Calculated properties

ZnO (F-43m), -1% uniaxial strain along [001] by DFT (PBEsol) -> computed direct band gap 0.593 eV; vs experiment: unstrained ZnO (zinc blende, F-43m): band gap 3.27 eV
Cs2LiBiCl6 (No. 225) by r2SCAN meta-GGA -> computed direct band gap 4.414 eV
Li2O (Fm-3m) by GW (G0W0@PBEsol) -> computed direct band gap 7.920 eV
AlB2N3 (No. 119), (100) in-plane biaxial strain of +1%, no out-of-plane cell relaxation by DFT (PBEsol) -> computed direct band gap 3.395 eV
ZnSiN2 (No. 160), -1.5% biaxial strain parallel to (0001) by revPBE+D3(BJ) -> computed direct band gap 0.964 eV
GaBP2 (P3m1), +2% biaxial strain in the (0001) plane by GW (G0W0@PBE) -> computed direct band gap 1.576 eV
cubic perovskite CsHgF3 by r2SCAN meta-GGA -> computed direct band gap 3.335 eV
wurtzite ZnS (P63mc), -1% uniaxial strain along [0001] by HSE06@PBE -> computed direct band gap 3.531 eV; vs experiment: unstrained ZnS (2H, P63mc): band gap 3.91 eV (2 K, gap at Gamma)